Calculated properties

- CoNbS4 (space group P-6m2): DFT-LDA (remark: doubtful: it includes the strain energy of another functional's geometry) formation energy from the elements -0.80 eV per atom
- CN₂TaV₂ (space group No. 156): DFT (PBE) formation energy from the elements -0.80 eV per atom